Compound & Space group & Method & Remark & Formation energy per atom [eV per atom] \\
\hline
GaAl$_3$Cu$_8$Y$_2$ & P-4m2 & DFT-r2SCAN & - & -0.36 \\
MgRb$_2$ClBr$_3$ & Immm & PET-OMAD-S (machine-learned potential) & - & -1.83 \\
TaSnSe2 & P-6m2 & DFT-PBEsol & - & -0.67 \\
AuRhMg$_2$ & P4/mmm & DFT-r2SCAN & - & -0.59 \\
Nb$_3$N & Pnma & r²SCAN+SOC & - & -0.72 \\
Ti$_2$RuCoSi$_2$ & Pmn2$_1$ & DFT-r2SCAN & - & -0.80 \\
Ni$_3$Co$_3$GeSi$_5$ & Pmm2 & revTPSS & doubtful: it includes the strain energy of another functional's geometry & -0.49 \\
RuCuAg$_2$Co$_2$ & C2/m & DFT-HSE06 & doubtful: it includes the strain energy of another functional's geometry & 0.26 \\